Formula	Symmetry	Method	Result
BaMnO$_{2}$Cl	Cmcm, No. 63	r2SCAN+U	spacing between the uppermost valence band and the next one of like spin 0.13 eV
Sr$_{3}$LaZnRuO$_{8}$	Amm2, No. 38	r2SCAN meta-GGA	spacing between the uppermost valence band and the next one of like spin 0.01 eV
Tl2US3	P2_1/m, no. 11	r2SCAN+rVV10	spacing between the uppermost valence band and the next one of like spin 0.00 eV
CsCrCl$_{3}$ (cesium chromium trichloride)	C2/c, No. 15	r2SCAN+U+rVV10	spacing between the uppermost valence band and the next one of like spin 0.00 eV
Cr$_{2}$VS$_{4}$	C2/m, No. 12	r2SCAN meta-GGA	spacing between the uppermost valence band and the next one of like spin 0.32 eV
KMnS$_{2}$	C2/c, No. 15	r2SCAN meta-GGA	spacing between the uppermost valence band and the next one of like spin 0.28 eV
In2AlCrTe6	C2/c	r2SCAN+rVV10	spacing between the uppermost valence band and the next one of like spin 0.02 eV
Sr$_{2}$CaIrO$_{6}$	Fm$\bar{3}$m, No. 225	r2SCAN meta-GGA	spacing between the uppermost valence band and the next one of like spin 0.32 eV
BaHgF6	R-3m	r2SCAN meta-GGA	spacing between the uppermost valence band and the next one of like spin 0.00 eV
Sr5MnS6	C2/m	r2SCAN+rVV10	spacing between the uppermost valence band and the next one of like spin 0.00 eV
PbFeO$_{4}$	P2/c, No. 13	r2SCAN+U	spacing between the uppermost valence band and the next one of like spin 0.17 eV
AcRuO$_{4}$Br	C2/m, No. 12	r2SCAN meta-GGA	spacing between the uppermost valence band and the next one of like spin 0.07 eV
Tl$_{2}$CeAcSe$_{4}$	P2/m, No. 10	r2SCAN+rVV10	spacing between the uppermost valence band and the next one of like spin 0.57 eV; depth of the opposite-spin valence-band top below the VBM 0.57 eV
CsAgFeCl6	C2	r2SCAN+U+rVV10	spacing between the uppermost valence band and the next one of like spin 0.26 eV
C$_{22}$H$_{34}$Co$_{2}$N$_{2}$O$_{20}$	P$\bar{1}$, No. 2	r2SCAN+rVV10	spacing between the uppermost valence band and the next one of like spin 0.11 eV; depth of the opposite-spin valence-band top below the VBM 0.71 eV
MgNiF$_{5}$	P2$_{1}$/c, No. 14	r2SCAN+U	spacing between the uppermost valence band and the next one of like spin 0.00 eV
Co2SiO4	Pnma	r2SCAN+U	spacing between the uppermost valence band and the next one of like spin 0.03 eV
CoPO$_{4}$ (cobalt(III) phosphate)	I$\bar{4}$, No. 82	r2SCAN+U	spacing between the uppermost valence band and the next one of like spin 0.20 eV
Tl2MnGeBr6	R-3	r2SCAN+U+rVV10	spacing between the uppermost valence band and the next one of like spin 0.29 eV
Ti2SnTaO8	Cmmm	r2SCAN+U	spacing between the uppermost valence band and the next one of like spin 0.12 eV
Na$_{2}$TlPuO$_{6}$	P2$_{1}$/c, No. 14	r2SCAN meta-GGA	spacing between the uppermost valence band and the next one of like spin 0.00 eV
Na$_{2}$BiMoF$_{8}$	P2/m, No. 10	r2SCAN+U	spacing between the uppermost valence band and the next one of like spin 0.28 eV
AgAuCr$_{2}$Se$_{4}$	P$\bar{6}$m2, No. 187	r2SCAN meta-GGA	spacing between the uppermost valence band and the next one of like spin 0.00 eV
Rb3Cd2MnF9	P-3m1	r2SCAN+U	spacing between the uppermost valence band and the next one of like spin 0.09 eV